Computed values

| formula | symmetry | functional | remark | enthalpy of formation [eV atom⁻¹] |
|---|---|---|---|---|
| Cu3AgGe2S4Se2 | P1 | PBEsol | - | -0.29 |
| Co2Hf3Ge4 | C2/m | LDA | doubtful: it includes the strain energy of another functional's geometry | -0.64 |
| Ta3PdAu2 | P4/mmm | rVV10 | doubtful: it includes the strain energy of another functional's geometry | -0.05 |
| K3SeO4F | I4/mcm | WC | doubtful: it includes the strain energy of another functional's geometry | -1.60 |